Calculated properties

When Cu7Ge (P-6m2) is calculated with r²SCAN, the calculated band gap is 0.00 eV.
We ran HSE06 with spin-orbit coupling on NaBi3O8 (Cmmm) and found that its calculated band gap is 0.59 eV.
We ran r²SCAN on SrLa2SnF4 (R-3m) and found that its magnetic moment is 0.00 μB/atom.
We ran r2SCAN+rVV10 on Zn3Al2Ge3As8 (I-43m) and found that its volume is 22.5 Å³/atom.